Computed values

[GGA-PBEsol] rubidium lithium scandium phosphide RbLi₂ScP₂ (space group P3̄m1): softest optical mode frequency at q = 0 (negative if unstable) = 65.78 cm^-1